DFT results

[r2SCAN+D3(BJ)] Se (space group No. 15), +1% biaxial strain in the (001) plane, other dimensions held: m_e* = 0.77 m_e
[DFT-HSE06] V4Pd (space group Fmmm), at 12 GPa: cell volume per atom = 12.7 A^3/atom
[DFT-PBEsol] SrBiCuS2Se (space group No. 63) (remark: doubtful): direction-averaged hole mass m_h (harmonic mean) = 0.971 m_e
[SCAN+rVV10] Ba2CaOsO6 (space group I4/m) (remark: not the ground state): net spin moment = 0.20 μB per atom
[WC] Nb2NiAl3 (space group No. 166): density of states within about 0.2 eV of the Fermi energy = 0.629 states/eV per atom
[DSH] LaKSeTe (space group No. 160), on the lattice of LaTlSeTe: calculated electronic band gap = 2.90 eV
[MACE-MPA-0 (machine-learned potential)] Cu2HgGeS4 (space group No. 1): B_0 = 42 GPa
[DFT (LDA)] TaS2 (space group No. 166), -2% uniaxial strain along [0001]: density of states within about 0.2 eV of the Fermi energy = 0.547 states/eV per atom
[DFT-r2SCAN] Au2GaSn2 (space group Cmc21), -1.2% uniaxial strain along [010]: cell volume per atom = 24.0 A^3/atom
[DFT-HSE06] ZrRhPdPt (space group No. 47): calculated electronic band gap = 0.00 eV
[r2SCAN+D3(BJ)] ZnAs2F12 (space group No. 2), at 1.5 GPa (remark: doubtful): direction-averaged hole mass m_h (harmonic mean) = 4.103 m_e
[DFT-PBEsol] FeIr3 (space group No. 221), +2.25% biaxial strain in the (111) plane: density of states within about 0.4 eV of the Fermi energy = 1.132 states/eV per atom, maximum local spin moment = 2.483 μB, strain-induced change in total energy = 27.37 meV atom⁻¹, avg. in-plane stress (+ = tension) = 13.83 GPa
[DFT (LDA)] SnV2S5Te (space group No. 156): net spin moment = 0.06 μB per atom
[DFT-PBEsol] Pd6TlSb (space group P4/mmm): density of states within about 0.2 eV of the Fermi energy = 0.349 states/eV per atom
[HSE06+D3] HgGaCl4 (space group No. 2), +1.2% uniaxial strain along [100]: lattice parameter along the a axis = 6.624 angstrom, lattice parameter b = 6.727 angstrom, c-axis lattice parameter = 9.406 angstrom, ρ = 3.855 g/cm3, mean nearest-neighbour distance = 2.237 angstrom, minimum distance from Hg to its nearest neighbors = 2.499 angstrom
[MN12-L] Hf4PtPd (space group P4/mmm): density of states within about 0.2 eV of the Fermi energy = 0.525 states/eV per atom